Calculated properties

crystal & symmetry & theory & volume per atom [Å³/atom] \\
\hline
Li3GdBr6 & C2 & r2SCAN+rVV10 & 25.9 \\